At the HSE06+D3 level, a sheet of Mg2BrI3 (Pm) (2 layers) shows a valence band maximum below the vacuum level of 6.99 eV. At the HSE06 level, Mg3ZnC4N8 (R-3m) shows a calculated energy band gap of 3.91 eV. According to HISS, the point defect Fe_Si in Co2Si (dicobalt silicide) (Pnma) (doped with 12.5% iron) has a density of states within about 0.4 eV of the Fermi energy of 0.188 states/eV per atom, a spin polarization P close to the Fermi level of 9.75 %, a cell spin magnetic moment of 23.7 μ_B and a largest single-site spin moment (m_max) of 3.277 μ_B. At the PBEsol level, substitutional vanadium on the Ti site (site 2 of 4) in Ti8Ta2C5 (P-1) (1-in-16 replacement) shows a density of states within about 0.4 eV of the Fermi energy of 0.651 states/eV per atom. At the HSE06 level, the point defect Ga_In in In2Si2O7 (indium pyrosilicate) (Fd-3m) (1-in-8 replacement) shows a calculated maximum gap around the Fermi energy of 3.581 eV and a calculated energy of the lowest unoccupied state relative to the highest occupied state of 3.581 eV. According to PBEsol, YSc2Al2N5 (C2/m) (remark: doubtful) has a me* of 0.36 m_0. According to r2SCAN, the point defect V_Ta[0] in Sr3Ta2TiO9 (P-3m1) (30-atom simulation cell, with respect to the elemental phases) has an E_f of 5.38 eV. At the HSE06 level, Li3PS2O2 (Fmm2) (remark: doubtful) shows a harmonic mean of the directional hole effective masses of 1.156 m_0. According to LDA, the (10-10) surface of La3NiSn (P63/mmc) (19.2 Å film) (remark: doubtful: it includes the strain energy of another functional's geometry) has a surface energy γ of 0.70 J m-2. At the TASK level, Ta2Nb2CN3 (P-3m1) shows a calculated energy band gap of 0.00 eV. At the DD-PBE0 level, a neutral Al vacancy in RbKAlF5 (Pmmm) (32-atom cell) shows a calculated maximum gap around the Fermi energy of 5.425 eV, a calculated energy of the lowest unoccupied state relative to the highest occupied state of 2.470 eV, a cell spin magnetic moment of 3 μ_B and a largest single-site spin moment (m_max) of 0.756 μ_B. At the MS-B86bl level, O substituting for C in Ta2GaC MAX phase (P63/mmc) (1 in 8) shows a density of states within about 0.4 eV of the Fermi energy of 0.373 states/eV per atom.